Computed values

SnMoS₄ [#160] by rVV10 -> formation energy -0.48 eV/atom
BAl2InN3P [Amm2] by PET-OMat-S (machine-learned potential) -> formation energy -0.65 eV/atom
MgVGe [P4/nmm] by r2SCAN+D3(BJ)-ATM -> formation energy -0.31 eV/atom
MgTiIrZn [#216] by DFT-PBEsol -> formation energy -0.43 eV/atom